| Formula | Case | Functional | Remark | D(E) averaged from about 0.2 eV below to about 0.2 eV above E$_{F}$ [states/eV per atom] | Fermi-surface average of v$_{F}$ [10⁵ m/s] |
|---|---|---|---|---|---|
| NaCl-type tin antimonide | -1% uniaxial deformation along [111] | PBE | doubtful: the k-mesh, or the interpolation on it, may be too coarse | 0.478 | 12.93 |